Computed values

crystal & symmetry & case & theory & result & experimental value \\
\hline
orthorhombic LaAu & Cmcm & +0.5% biaxial strain in the (001) plane & DFT (PBEsol) & lowest zone-center optical phonon frequency (negative if imaginary) 59.46 1/cm & - \\
orthorhombic GeSiO$_4$ & Cmmm & +1.12% shear strain between [001] and [100] & DFT (PBE) & lowest zone-center optical phonon frequency (negative if imaginary) 178.7 1/cm & - \\
cubic LiSnBi & F$\bar{4}$3m & - & DFT (PBEsol) & lowest zone-center optical phonon frequency (negative if imaginary) 98.80 1/cm & - \\
monoclinic AsTaBr$_8$ & P2/m & - & PBE+D3(BJ) & lowest zone-center optical phonon frequency (negative if imaginary) -57.98 1/cm & - \\
trigonal Ge$_3$Si & P$\bar{3}$m1 & +2% biaxial strain in the (11-20) plane & Tersoff (force field) & lowest zone-center optical phonon frequency (negative if imaginary) 73.81 1/cm & - \\
tetragonal ZrO$_2$ & I4$_1$/amd & on the lattice of TiO2 & DFT (PBEsol) & lowest zone-center optical phonon frequency (negative if imaginary) -222.4 1/cm; average ε$_∞$ 4.610; n$_∞$ (orientational average) 2.147; optical birefringence (extraordinary minus ordinary) -0.112 & unstrained ZrO2 (baddeleyite, P21/c): size of the birefringence = 0.07 (single crystal, at 589 nm); unstrained ZrO2 (cubic, Fm-3m): refractive index = 2.16 (single crystal, at 589 nm, synthetic cubic zirconia gem); unstrained ZrO2 (phase not stated): electronic permittivity = 4.8 (refractive index squared) \\
Sn$_2$CO$_2$ & - & isolated sheet, +1.5% biaxial strain in its plane & MACE-MPA-0+D3(BJ) (machine-learned potential) & lowest zone-center optical phonon frequency (negative if imaginary) 96.90 1/cm & - \\
rhombohedral Sb & R-3m & +2% biaxial strain in the (0001) plane & DFT (PBEsol) & lowest zone-center optical phonon frequency (negative if imaginary) 70.06 1/cm & - \\
orthorhombic Ca$_3$ZnO$_4$ & Pmm2 & - & rigid-ion Morse (force field) & lowest zone-center optical phonon frequency (negative if imaginary) -177.9 1/cm & - \\
BN & - & isolated sheet, +2% biaxial strain in its plane & DFT (PBE) & lowest zone-center optical phonon frequency (negative if imaginary) 806.5 1/cm & - \\
tetragonal Y$_2$ScInN$_4$ & I$\bar{4}$m2 & +3% biaxial strain in the (001) plane & DFT (PBE) & lowest zone-center optical phonon frequency (negative if imaginary) -145.1 1/cm & - \\
hexagonal Ti$_3$Si$_3$N$_8$ & P$\bar{6}$ & - & DFT (PBE) & lowest zone-center optical phonon frequency (negative if imaginary) 125.2 1/cm; average ε$_∞$ 6.479 & - \\
tetragonal NaFeAs & P4/nmm & +1% uniaxial strain along [001] & PET-OMat-S (machine-learned potential) & lowest zone-center optical phonon frequency (negative if imaginary) 121.3 1/cm & - \\
orthorhombic MgZn$_3$O$_4$ & Pmm2 & -1% biaxial strain in the (001) plane & rigid-ion Morse (force field) & lowest zone-center optical phonon frequency (negative if imaginary) 91.11 1/cm & - \\
tetragonal Ca$_3$AlNbO$_7$ & I4mm & - & SevenNet-l3i5 (machine-learned potential) & lowest zone-center optical phonon frequency (negative if imaginary) -47.51 1/cm & - \\
rhombohedral Ga$_2$CO & R3m & - & DFT (PBE) & lowest zone-center optical phonon frequency (negative if imaginary) 112.5 1/cm & - \\